Compound	Symmetry	Case	Functional	Remark	Result
monoclinic Rh$_2$Ge$_3$O$_9$	No. 15	-	r2SCAN	-	modulus of elasticity in shear 124 GPa; tensile modulus 315 GPa
trigonal Zn$_{10}$Sn$_3$O$_{13}$	No. 164	-	r2SCAN	-	formation energy from the elements -1.54 eV atom⁻¹
KCr3Ir2S8	C2/m	-	r2SCAN	the magnetic order is undecided	max. atomic moment 2.73 μB; net magnetization 0.13 T; magnetic energy difference ΔE = E$_{other}$ − E$_{FM}$ (lowest-energy other order) -5 meV per magnetic atom
Ag2SeS	I-42d	(110) surface	r2SCAN	-	γ$_{surf}$ 0.09 J/m2